crystal, space group, theory, remark, result
1T-platinum(IV) selenide, -, optB88-vdW, without LO-TO splitting, maximum zone-center phonon frequency (no LO-TO splitting) 217 cm⁻¹
ReMoSe4, No. 187, PBE+D3(BJ), -, density 8.527 g/cm3; nearest-neighbor distance averaged over all atoms 2.527 angstrom; lattice constant a 3.262 angstrom; c 12.64 angstrom; average distance from the Re site to its 6 nearest neighbors 2.527 angstrom